Calculated properties

Compound; Symmetry; Functional; Mean interatomic distance between hafnium and its 10 nearest neighbouring atoms [Å]
orthorhombic ordered Hf0.5Ti0.5NbGe4; C222; PBE; 2.863
orthorhombic ordered Hf0.75Zr0.25GeSi; C222; PBEsol; 2.830